DFT results

We ran r²SCAN on W_Ni at the (101) twin boundary of MnP-type NiSi (Ni substitutional site, 1.8 Å off the boundary plane, 1 solute/1.01 nm²) (remark: not checked against measurements) and found that its solute binding energy relative to a substitutional site in bulk NiSi, negative if bound is -0.21 eV.